First-principles data

PBEsol+D3(BJ) run on orthorhombic La₂OSe₂(110) [Cmc2₁, orthorhombic], 4.0 Å film (remark: doubtful: it includes the strain energy of another functional's geometry) finished: surface energy = 1.10 J/m2
PBEsol run on tetragonal Ta₄Pt₅Zn [P4/mmm, tetragonal] finished: elastic constant C33 = 396.1 GPa, elastic constant C44 = 146.5 GPa, Poisson's ratio (Hill average) = 0.290, longitudinal speed of sound in a polycrystal = 4.687 km/s, transverse speed of sound in a polycrystal = 2.548 km/s, elastic Debye temperature = 339.2 K
PBEsol run on monoclinic Fe₇Ga₃(110) [C2/m, monoclinic], 10.5 Å film finished: net moment = 1.57 μB/atom
DD-RSH-CAM run on triclinic Lu₂V₂SeO₇ [P1, triclinic], far pair finished: calculated widest gap near the Fermi level = 3.001 eV, calculated gap between filled and empty levels = 3.001 eV
HSE06 run on monoclinic Sr₂AuIn₃ [Cm, monoclinic] finished: density of states within about 0.4 eV of the Fermi level = 0.398 states/eV per atom
HSE06 run on tetragonal Ba₂Zn₃In₄Sn [P-4m2, tetragonal], neutral point defect Zn_In (site 2 of 3), 30-atom cell finished: density of states within about 0.4 eV of the Fermi level = 0.330 states/eV per atom
PBEsol run on La2Cu2AlGa5 [Amm2] finished: longitudinal speed of sound in a polycrystal = 4.744 km/s, transverse speed of sound in a polycrystal = 2.720 km/s, elastic Debye temperature = 338.9 K
r2SCAN run on orthorhombic MgCd₂HgSe₄ [Pmm2, orthorhombic], point defect Br_Se (next to 2 Cd and 2 Hg), 1 in 16 finished: lattice constant a = 4.347 Å, lattice constant b = 8.647 Å, lattice constant c = 6.157 Å, mean distance from the doped site to its 4 nearest neighbours = 2.968 Å, change in volume per atom = 1.993 %
HSE06 run on δ-Pd₂Al₃ [P-3m1, trigonal] finished: density of states within about 0.4 eV of the Fermi level = 0.200 states/eV per atom
PBEsol run on GeSi3C3Sn [P1], As substituting for C (site 6 of 6), 1 in 12 finished: density of states within about 0.4 eV of the Fermi level = 0.188 states/eV per atom
HSE06 run on rhombohedral SrAsH [R3m, rhombohedral], neutral point defect Oᵢ, 48-atom cell, from the pure elements (remark: doubtful: it includes the strain energy of another functional's geometry) finished: defect formation energy = -2.06 eV
r2SCAN run on AlB2-type HfB2 [P6/mmm], Te substituting for B, 1 in 16 finished: density of states within about 0.4 eV of the Fermi level = 0.256 states/eV per atom
TASK run on cubic Mg₃CdIr₄Rh₄Al₄ [P-43m, cubic] (remark: doubtful) finished: density of states within about 0.4 eV of the Fermi level = 0.296 states/eV per atom
r2SCAN run on Nb2W3MoC6 [Pmm2] finished: density of states within about 0.4 eV of the Fermi level = 0.442 states/eV per atom
r2SCAN run on cubic Ti₄SnTe₈ [F-43m, cubic] finished: net moment = 0.27 μB/atom
HSE06 run on Ti2Co3Si [P63/mmc], (10-10) surface, 12.4 Å film (remark: doubtful: it includes the strain energy of another functional's geometry) finished: surface energy = 2.83 J/m2